polar orthorhombic (Pca21) Hf0.5Zr0.5O2 with Ga on 6.25% of the cation sites and F on 3.12% of the anion sites, stress-free, one quasi-random Hf15Zr15Ga2O62F2 cell, uniform polarization reversal with the polar and spacer layers swapping roles; r²SCAN+rVV10 (remark: not checked against measurements); energy difference between the reversed and initial states at fixed dopant positions 34.8 meV per formula unit; switched charge density along c divided by two (P<sub>s</sub>) 46.9 μC/cm2
polar o-Hf<sub>0.5</sub>Zr<sub>0.5</sub>O<sub>2</sub> with 3.12% of the cations replaced by Ge, stress-free, one SQS (Zr<sub>16</sub>Hf<sub>15</sub>GeO<sub>64</sub>), homogeneous switching, polar layers become spacers and spacers become polar; PBEsol (remark: not checked against measurements); energy difference between the reversed and initial states at fixed dopant positions 0.0 meV per formula unit; switched charge density along c divided by two (P<sub>s</sub>) 50.6 μC/cm2
polar Pca2₁ phase of Hf<sub>0.5</sub>Zr<sub>0.5</sub>O<sub>2</sub> with 6.25 cat.% Y and compensating vacancies on 1.56% of O sites, ε = +1% (biaxial), (001) film, Hf<sub>15</sub>Zr<sub>15</sub>Y<sub>2</sub>O<sub>63</sub> SQS supercell, uniform P reversal along the tetragonal-mediated path; r²SCAN (remark: not checked against measurements; the tetragonal structure is no minimum here, so the path may pass by others); energy difference between the reversed and initial states at fixed dopant positions 15.4 meV per formula unit; switched charge density along c divided by two (P<sub>s</sub>) 43.5 μC/cm2
polar o-ZrO<sub>2</sub> co-doped on the cation sublattice with Sc (6.25%) and Nb (6.25%), stress-free, one SQS (Zr<sub>28</sub>Sc<sub>2</sub>Nb<sub>2</sub>O<sub>64</sub>), homogeneous switching, polar layers become spacers and spacers become polar; PBEsol (remark: not checked against measurements); energy difference between the reversed and initial states at fixed dopant positions 1.3 meV per formula unit; switched charge density along c divided by two (P<sub>s</sub>) 54.7 μC/cm2
Y,Sc-codoped polar orthorhombic (Pca2_1) Hf<sub>0.5</sub>Zr<sub>0.5</sub>O<sub>2</sub> with Y on 3.12% and Sc on 3.12% of the cation sites and compensating vacancies on 1.56% of the O sites, stress-free, one SQS (Hf<sub>15</sub>Zr<sub>15</sub>YScO<sub>63</sub>), homogeneous switching, polar layers become spacers and spacers become polar; r²SCAN (remark: not checked against measurements); energy difference between the reversed and initial states at fixed dopant positions 17.1 meV per formula unit; switched charge density along c divided by two (P<sub>s</sub>) 47.6 μC/cm2
Al,Ge-codoped polar orthorhombic (Pca2_1) Hf<sub>0.5</sub>Zr<sub>0.5</sub>O<sub>2</sub> with Al on 12.5% and Ge on 6.25% of the cation sites and compensating vacancies on 3.12% of the O sites, stress-free, one SQS (Hf<sub>13</sub>Zr<sub>13</sub>Al<sub>4</sub>Ge<sub>2</sub>O<sub>62</sub>), homogeneous switching, polar layers become spacers and spacers become polar; PBEsol (remark: not checked against measurements; the polar phase is strongly distorted); energy difference between the reversed and initial states at fixed dopant positions -20.6 meV per formula unit; switched charge density along c divided by two (P<sub>s</sub>) 35.8 μC/cm2
polar o-phase (Pca21) Hf<sub>0.25</sub>Zr<sub>0.75</sub>O<sub>2</sub> containing uncompensated O vacancies at a site concentration of 6.25%, stress-free, one SQS (Zr<sub>24</sub>Hf<sub>8</sub>O<sub>60</sub>), homogeneous switching, polar layers become spacers and spacers become polar; r²SCAN+rVV10 (remark: not checked against measurements; an electronic state is unsure; a structure wasn't relaxed in its final electronic state); energy difference between the reversed and initial states at fixed dopant positions 16.9 meV per formula unit
polar o-Hf<sub>0.5</sub>Zr<sub>0.5</sub>O<sub>2</sub> with 6.25% of the cations replaced by Ge, ε = +2% (biaxial), (001) film, Hf<sub>15</sub>Zr<sub>15</sub>Ge<sub>2</sub>O<sub>64</sub> SQS supercell, uniform P reversal along the tetragonal-mediated path; r²SCAN+rVV10 (remark: not checked against measurements; the tetragonal structure is distorted); energy difference between the reversed and initial states at fixed dopant positions 7.3 meV per formula unit; switched charge density along c divided by two (P<sub>s</sub>) 36.0 μC/cm2